Simulation summary

rMS-RPBEl run on Ni5Ir (P-62m), -0.75% (0001) biaxial strain finished: average DOS within approximately ±0.2 eV of the Fermi level = 1.290 states/eV per atom, spin polarization near the Fermi level = -51.42 %, largest local magnetic moment (spin contribution) = 0.783 Bohr magnetons
PET-OMat-S (machine-learned potential) run on Pd6TaSc (Amm2) finished: arithmetic mean of the Voigt and Reuss shear moduli = 85.04 GPa, E_Hill = 217.1 GPa, highest Γ-point phonon frequency of the simulation cell = 220.9 cm-1, energy difference ΔE with respect to the P4/mmm ordered configuration = -2.104 meV/atom, Poisson's ratio (Voigt–Reuss–Hill average) = 0.277, polycrystalline longitudinal elastic wave velocity v_l = 4.917 km s⁻¹
r²SCAN run on NiIr3Si2 (Fmmm) finished: formation energy = -0.5 eV/atom
PBEsol+DMFT run on Hf2FeNi9 (P4/mmm) finished: calculated bandgap = 0.0 eV
r²SCAN run on Ga2Ru3B2 (Cmmm), +3.6% strain applied along the [001] axis finished: atomic volume = 11 Å3/atom
MACE-MPA-0 (machine-learned potential) run on BiTaS4 (C2/m) (remark: doubtful: it includes the strain energy of another functional's geometry) finished: formation energy = -0.6 eV/atom
GGA-PBEsol run on InAgTe2 (P3m1), +1.6% (0001) biaxial strain finished: relative change in the (0001) interplanar spacing = -1.236 %
MACE-MPA-0 (machine-learned potential) run on La2FeTiSe6 (Fm-3m) finished: atomic volume = 23 Å3/atom